Task: estimate the HSE12 result for a (010) slab of Sr₂ZnGa₂ (C2/m) (slab thickness = 4.7 Å).
Answer: electronic density of states near the Fermi level (within about 0.2 eV) 0.437 states/eV per atom

Q: What does MS-B86bl give for a (11-20) slab of Au₂SnSb (R3m) (slab thickness = 10.3 Å)?
A: The WF is 4.3 eV.

Task: estimate the r2SCAN+SOC result for a (100) slab of Au₆Ag₂In (C2/m) (slab thickness = 8.7 Å).
Answer: electronic density of states near the Fermi level (within about 0.2 eV) 0.297 states/eV per atom

Task: estimate the rev-vdW-DF2 result for HfVS₂Te₂ (P2/m).
Answer: computed energy band gap 0.0 eV

Q: What does r2SCAN+SOC give for a neutral N interstitial in Ag3In4Sn (P3m1) (32-atom cell, from the pure elements) (remark: doubtful: it includes the strain energy of another functional's geometry)?
A: The E_form is 1.5 eV.

Q: What does PBEsol give for CoPt₂Al₄ (R-3m) (remark: without LO-TO splitting)?
A: The ω_max(Γ) is 347 1/cm.

Task: estimate the BEEF-vdW result for InSbTe₃ (Pnma).
Answer: computed direct band gap 0.773 eV

Q: What does r2SCAN give for BaInAlTe₄ (P4/nbm)?
A: The volume per atom is 38 Å³/atom.

Task: estimate the HSE12s+SOC result for Ti(V) (site 2 of 2) in V₂WMoSi₈ (P2/m) (on 1 of 4 sublattice sites).
Answer: electronic density of states near the Fermi level (within about 0.4 eV) 0.261 states/eV per atom

Q: What does HSE06 give for the (0001) surface of Nb2Mo3 (R-3m) (9.2 Å film)?
A: The WF is 3.8 eV.

Task: estimate the HSE06 result for the (001) surface of PdNi4Cu4 (I4/mmm) (7.1 Å film).
Answer: electronic density of states near the Fermi level (within about 0.2 eV) 0.242 states/eV per atom and maximum local spin moment 0.999 μ_B

Q: What does rev-vdW-DF2 give for a nanosheet of PtS₂ (P6₃mc) (1-layer-thick film)?
A: The electron affinity χ is 4.8 eV.

Q: What does optB86b-vdW give for the (10-10) surface of Cu3Al (P63/mmc) (8.9 Å film) (remark: doubtful: it includes the strain energy of another functional's geometry)?
A: The surface energy per unit area is 1.6 J/m².

Task: estimate the optPBE-vdW result for Rh substituting for Zn in wurtzite ZnO (P63mc) (1 in 18).
Answer: ΔE_sub 4.1 eV

Q: What does r2SCAN give for WMoSiGe3 (Cm)?
A: The electronic density of states near the Fermi level (within about 0.2 eV) is 0.137 states/eV per atom.

Q: What does SevenNet-0+D3(BJ) (machine-learned potential) give for a neutral Ga interstitial in LiGaAs2O7 (C2) (33-atom cell, from the pure elements)?
A: The E_form is -0.1 eV.